Crystal	Space group	Case	Theory	Result	experiment
LiAu$_{2}$Sb$_{2}$	#139	under an applied pressure of 1 GPa	PBE	density 8.518 g/cm³; mean distance to the nearest neighbour 2.936 Å; shortest distance from Au to its first shell of neighbours 2.791 Å; longest distance from Au to its first shell of neighbours 2.791 Å; change in volume -2.362 %	-
HfTiO$_{4}$	#65	-	PBEsol	density 7.014 g/cm³; mean distance to the nearest neighbour 1.986 Å; lattice constant a 6.641 Å; lattice constant b 6.687 Å; lattice constant c 3.096 Å; mean distance from the Hf site to its 6 nearest neighbours 2.073 Å	HfTiO4 (Pbcn): density = 7.21 g/cm³